Simulation summary

With PBEsol, we obtain for zinc-blende AlP in F-43m a total (electronic + ionic) dielectric constant of 10.5. Experimentally, it has a static permittivity of 9.8 (zincblende).
Calculations on Nb2SnV in Ama2 with AM05 (remark: doubtful) yield a density of states N(E) averaged over approximately EF ± 0.4 eV of 1.112 states/eV per atom.
With PBEsol, we obtain for As5Ga3In2 in C2 a ΔHf of -0.26 eV/atom.
With HSE06, we obtain for the Al_Ga defect (site 3 of 3) in Ga3InN6Sc2 in Pm (1-in-6 replacement) a calculated maximum gap around the Fermi energy of 2.025 eV and a calculated energy of the lowest unoccupied state relative to the highest occupied state of 2.025 eV.